First-principles data

According to DFT (PBEsol), In₄B₂P₃Sb₃ (space group P3m1) has a heat of formation of 0.13 eV/atom.